DFT results

When the neutral point defect Fe(Al) in AlFeLa₂O₆ [R-3] (simulation box of 40 atoms) is calculated with DFT (PBEsol) (remark: not the ground state), the net spin magnetisation per cell is 21 μ_B and the largest local spin magnetic moment μ_spin is 3.880 μ_B.
When Ge substituting for As (6-fold site) in CuAs3O8 [C2/m] (1 in 12) is calculated with optB86b-vdW+U, the net spin magnetisation per cell is 1 μ_B and the largest local spin magnetic moment μ_spin is 0.234 μ_B.